With r2SCAN, we obtain for warwickite-type MgGaO4B (calculated at 300 K) a lattice thermal conductivity κ_L of 8.0 W m⁻¹ K⁻¹, a phonon thermal conductivity of the isotopically pure crystal of 8.2 W m⁻¹ K⁻¹, a lattice contribution to the thermal conductivity with 100 nm grains of 5.2 W m⁻¹ K⁻¹, a phononic thermal diffusivity of 2.8 mm²/s, a constant-volume heat capacity of 2.87 MJ/(m³ K) and an anharmonic phonon linewidth as a percentage of phonon frequency (weighted by heat capacity) of 1.9.
With r2SCAN, we obtain for NaNbO2F2 in P21/c (remark: without LO-TO splitting) a top zone-centre optical mode of 938 cm⁻¹.
With r²SCAN + spin-orbit coupling, we obtain for holes in MoYB4 in #55 (remark: The undoped crystal's own electrons and holes change the coefficient by 10 μV/K or more up to 10¹⁸ per cm³ at 300 K, up to 10¹⁹ at 600 K and up to 10²⁰ at 900 K, and the second set's often at heavier doping and lower temperature too. Those values, of which some even have their sign reversed, hang on the gap, and on giving electrons and holes the same relaxation time. r2SCAN usually makes a gap too narrow. HSE06 gives these bands a gap of 0.54 eV) a (PF/τ)_max (300 K) of 16 ×10¹⁰ W/(m K² s), a (PF/τ)_max (600 K) of 29 ×10¹⁰ W/(m K² s) and a (PF/τ)_max (900 K) of 40 ×10¹⁰ W/(m K² s).
Calculations on Mg2BiO4 in #227 with r2SCAN (remark: without LO-TO splitting) yield a top zone-centre optical mode of 625 cm⁻¹.
With r2SCAN, we obtain for tetragonal scheelite NbLuO4 a vibrational free energy F_vib at T = 50 K of 67 meV/atom, a vibrational free energy F_vib at T = 100 K of 65 meV/atom, a vibrational free energy F_vib at T = 200 K of 55 meV/atom, a vibrational free energy F_vib at T = 298 K of 37 meV/atom, a vibrational free energy F_vib at T = 600 K of -53 meV/atom and a vibrational free energy F_vib at T = 1000 K of -227 meV/atom.
Calculations on holes in C8H8O4Zn in #2 with HSE06 + spin-orbit coupling (remark: The holes are so heavy that they may hop rather than move in bands, which the calculation assumes) yield a thermoelectric power at 900 K and a carrier density of 1e+18 cm⁻³ of 759 uV/K, a thermoelectric power at 900 K and a carrier density of 1e+19 cm⁻³ of 560 uV/K, a thermoelectric power at 900 K and a carrier density of 1e+20 cm⁻³ of 361 uV/K and a thermoelectric power at 900 K and a carrier density of 1e+21 cm⁻³ of 153 uV/K.
With r2SCAN, we obtain for AlAgTeS in #9 (remark: signs depend on the cell's orientation) a SHG coefficient d32 of 16.9 pm/V, a SHG coefficient d31 of -15.9 pm/V, a SHG coefficient d13 of -14.1 pm/V, a SHG coefficient d11 of -7.41 pm/V, a SHG coefficient d12 of -4.68 pm/V and a SHG coefficient d33 of 0.46 pm/V.
With r²SCAN+U, we obtain for FeY3O6 in #36 (calculated at 600 K) a cubic anharmonicity of the forces at classical thermal amplitudes as a percentage of the harmonic term of 22, a percentage share of four-phonon interactions in the scattering of heat-conducting phonons of 10 and a percentage of lattice thermal conductivity from wave-like tunnelling of 23.
With r2SCAN, we obtain for CdCu2SiSe2S2 in #42 an average phonon frequency of the Cu atoms of 113 cm⁻¹, an average phonon frequency of the Cd atoms of 95 cm⁻¹, an average phonon frequency of the Si atoms of 363 cm⁻¹, an average phonon frequency of the Se atoms of 163 cm⁻¹ and an average phonon frequency of the S atoms of 270 cm⁻¹.
With r²SCAN + spin-orbit coupling, we obtain for BiSb3S6 in #11 (remark: The undoped crystal's own electrons and holes change the coefficient by 10 μV/K or more up to 10¹⁹ per cm³ at 900 K, and the second set's often at heavier doping and lower temperature too. Those values hang on the gap, and on giving electrons and holes the same relaxation time. r2SCAN usually makes a gap too narrow. HSE06 gives these bands a gap of 1.24 eV) an electrical conductivity per relaxation time σ/τ of the undoped material in its most conductive direction at 600 K of 0.0021 ×10¹⁸ per Ω m s, an electrical conductivity per relaxation time σ/τ of the undoped material in its most conductive direction at 900 K of 0.061 ×10¹⁸ per Ω m s, an undoped electrical conductivity over relaxation time along the second principal axis at 600 K of 0.0011 ×10¹⁸ per Ω m s, an undoped electrical conductivity over relaxation time along the second principal axis at 900 K of 0.027 ×10¹⁸ per Ω m s, a σ_3/τ (undoped, 600 K) of 0.00039 ×10¹⁸ per Ω m s and a σ_3/τ (undoped, 900 K) of 0.010 ×10¹⁸ per Ω m s.
With HSE06 + spin-orbit coupling, we obtain for n-type conduction in Ca4Sb2S in #122 a thermoelectric power at 900 K and a carrier density of 1e+18 cm⁻³ of -744 uV/K, a thermoelectric power at 900 K and a carrier density of 1e+19 cm⁻³ of -547 uV/K, a thermoelectric power at 900 K and a carrier density of 1e+20 cm⁻³ of -353 uV/K and a thermoelectric power at 900 K and a carrier density of 1e+21 cm⁻³ of -179 uV/K.
With r2SCAN, we obtain for Sr2Cu2O5 in Pbam a volume of 12 Å³/atom.